Simulation summary

Ga3AlBAs5 [Imm2, #44] was studied in r2SCAN meta-GGA, where its volume equals 20.9 Å3/atom.
Within DFT (PBEsol), NbCoPb [F-43m, #216] is found to have a bulk modulus B of 160 GPa.
IrCo4Pt [P-3m1, #164] was studied in PET-OMat-S (machine-learned potential), where its bulk modulus B equals 215 GPa.
CsKO(001) [C2/m, #12] (film 20.3 angstroms in thickness) was studied in PBEsol+D3(BJ), where its E_vac − E_CBM equals 1.33 eV.
Within optB88-vdW, WIrCo2 [Cmcm, #63] (remark: doubtful: it includes the strain energy of another functional's geometry) is found to have an E_f of -0.22 eV per atom.
Pb2GeBr6 [P-31m, #162] was studied in vdW-DF2, where its volume equals 37.4 Å3/atom.
Within DFT (PBEsol), N_C (next to 6 Ti) in ZrTi3C2 [P-3m1, #164] (1/12 substitution) is found to have an electronic DOS in a window of about ±0.4 eV centered on the Fermi energy of 0.853 states/eV per atom.
Within optB88-vdW, CaYAuSn(110) [F-43m, #216] (film 7.8 angstroms in thickness) (remark: doubtful: it includes the strain energy of another functional's geometry) is found to have a specific surface energy of 0.82 J/m^2.
VRh2Ga(100) [I4/mmm, #139] (film 7.8 angstroms in thickness) was studied in DFT (PBEsol), where its specific surface energy equals 2.49 J/m^2.
Within HSE06 hybrid DFT, FeNi5Ga2(100) [I4/mmm, #139] (film 3.7 angstroms in thickness) (remark: doubtful) is found to have an electron work function of 4.20 eV.
Within r2SCAN meta-GGA, Ti2CrAg [P4/mmm] is found to have an electronic DOS in a window of about ±0.2 eV centered on the Fermi energy of 0.869 states/eV per atom and a Fermi-surface average of vF of 3.083 10⁵ m/s.
Within r2SCAN meta-GGA, Ag6InSb [I4/mmm, #139] is found to have an E_f of 0.04 eV per atom.
Within PBEsol+D3(BJ), AgCuAl2Te4 [I-42m, #121] is found to have a computed band gap of 0.52 eV.
NbTi2Te2Se4 [C2/m, #12] was studied in r2SCAN+rVV10, where its electronic DOS in a window of about ±0.4 eV centered on the Fermi energy equals 0.486 states/eV per atom and its mixing enthalpy with respect to C2/m NbTi2Te6 and C2/m NbTi2Se6 equals 4.571 meV atom⁻¹.
Tl_In in TiAl3-type Pd3In (1/8 substitution) was studied in MGGAC, where its electronic DOS in a window of about ±0.4 eV centered on the Fermi energy equals 0.458 states/eV per atom.
Within r2SCAN meta-GGA, the (010) surface of BaRuCoO5 [C2/c] (9.3 Å film) (remark: doubtful) is found to have an electron work function of 4.23 eV.